Simulation summary

formula; space group; theory; result
TcTiCa2O6; P21/c; r²SCAN; "ρ_calc 4.69 g/cm3; energy above the convex hull of competing phases 2 meV atom⁻¹; atomization energy per atom 6.15 eV atom⁻¹"
V2NbO3; P4/mmm; r²SCAN; cell volume per atom 11 A^3/atom